Calculated properties

DFT (r2SCAN) gives the (0 0 1) facet of chrome carbide (Cr<sub>3</sub>C<sub>2</sub>) (Cmcm, no. 63) (terminated by half a layer of CrC over Cr) a surface formation energy of 2.05 J m-2.